{"compound": "Rb2CdPb", "space_group": "#63", "system": "In incorporated on the Pb sublattice (InPb), 1 out of 8", "method": "revPBE0", "remark": "doubtful: the result may have an error that comes from the set-up or the analysis", "largest local spin magnetic moment μ_spin [μB]": 0.168}
{"compound": "Mo4AlS8", "space_group": "#119", "system": "(001) slab, 14.5 Å thick film", "method": "r2SCAN", "average nearest-neighbor distance ⟨dNN⟩ [Å]": 2.303, "slab thickness d between the centres of the outermost atoms [Å]": 12.49, "smallest interatomic separation [Å]": 2.269}
{"compound": "InSb3STe5", "space_group": "#8", "system": "freestanding sheet, layer count 1", "method": "HISS", "remark": "doubtful", "conduction band minimum below the vacuum level [eV]": 4.6}
{"compound": "In5GaPSb5", "space_group": "#8", "system": "Ge incorporated on the In sublattice (GeIn) (site 1 of 5), 1 out of 15", "method": "PET-OMat-S+D3(BJ) (machine-learned potential)", "substitution energy [eV]": 0.7}
{"compound": "NiTa2F12", "space_group": "P-1", "method": "r2SCAN", "calculated band gap [eV]": 3.6}
{"compound": "V4NiGa", "space_group": "#65", "system": "(100) slab, 3.9 Å thick film", "method": "PBEsol", "DOS near EF (about ±0.2 eV) [states/eV per atom]": 1.304}
{"compound": "In2AlAsSb2", "space_group": "Pm", "method": "vdW-DF2", "calculated energy gap between occupied and unoccupied states [eV]": 0.026}
{"compound": "alpha-Ge3N4", "system": "Li incorporated on the Ge sublattice (LiGe) (site 1 of 2), 1 out of 12", "method": "PBEsol", "remark": "doubtful: the cell isn't fully relaxed", "substitution energy [eV]": 5.1}
{"compound": "Rb2CaZn2Se3S", "space_group": "#8", "method": "HSE06", "calculated band gap [eV]": 2.8}
{"compound": "TiMo3Te8", "space_group": "#25", "system": "neutral Te vacancy defect (VTe) (site 2 of 4), supercell of 24 atoms", "method": "LDA", "DOS near EF (about ±0.4 eV) [states/eV per atom]": 0.610}
{"compound": "MgCdZnSe3", "space_group": "#156", "system": "P incorporated on the Se sublattice (PSe) (next to 1 Cd and 3 Mg), 1 out of 12", "method": "r2SCAN", "substitution energy [eV]": 2.9}
{"compound": "CuGe2P3", "space_group": "#44", "system": "(100) slab, 7.6 Å thick film", "method": "HSE06", "valence band maximum below the vacuum level [eV]": 5.4}
{"compound": "Ti3Co2", "space_group": "#123", "method": "PET-OMat-S (machine-learned potential)", "compression modulus [GPa]": 142}
{"compound": "Zr2Ni3CuGa2", "space_group": "P3m1", "system": "(11-20) surface, 10.2 Å film", "method": "PBEsol", "DOS near EF (about ±0.2 eV) [states/eV per atom]": 0.756}
{"compound": "WCo3", "space_group": "I4/mmm", "method": "optPBE-vdW", "DOS near EF (about ±0.2 eV) [states/eV per atom]": 1.002, "spin polarization around the Fermi energy [%]": 3.91, "largest local spin magnetic moment μ_spin [μB]": 0.147}
{"compound": "KAuO2", "space_group": "#63", "system": "neutral Li interstitial defect (Li(i)), 48 atoms per supercell, pure elements as reference", "method": "r2SCAN", "formation energy [eV]": -0.7}
{"compound": "SnSi5", "space_group": "#36", "system": "Ga incorporated on the Si sublattice (GaSi) (site 2 of 5), 1 out of 30", "method": "HSE06", "DOS near EF (about ±0.4 eV) [states/eV per atom]": 0.062}
{"compound": "SrPd4Si2", "space_group": "#136", "method": "r2SCAN", "DOS near EF (about ±0.4 eV) [states/eV per atom]": 0.442}
{"compound": "Sc5Ir3", "space_group": "#193", "method": "r2SCAN+D3(BJ)", "DOS near EF (about ±0.4 eV) [states/eV per atom]": 0.738}
{"compound": "RuNi5", "space_group": "#59", "system": "(010) slab, 15.0 Å thick film", "method": "HISS", "remark": "doubtful: it includes the strain energy of another functional's geometry", "γ_surf [J m-2]": 1.5}
{"compound": "Pt3Sn2SeS9", "space_group": "Cm", "system": "sheet, 1 layer", "method": "optB88-vdW", "remark": "doubtful", "conduction band minimum below the vacuum level [eV]": 4.9}
{"compound": "Sr2Zn4AlSn3", "space_group": "P-4m2", "system": "La substituting for Sr, 1 in 8", "method": "r2SCAN+SOC", "remark": "doubtful", "DOS near EF (about ±0.4 eV) [states/eV per atom]": 0.213}
{"compound": "Bi2MoO6", "space_group": "P42/mnm", "system": "Sn substituting for Bi, 25% Sn", "method": "r2SCAN", "remark": "doubtful: the moment doesn't fit the electron count, so bands are partly filled on this k-mesh", "net magnetic moment of the simulation cell (spin only) [μB]": 0.875, "largest local spin magnetic moment μ_spin [μB]": 0.500}
{"compound": "NaMg2AlSe4", "space_group": "I-42m", "system": "(100) surface, 6.3 Å film", "method": "PBEsol", "valence band maximum below the vacuum level [eV]": 5.4}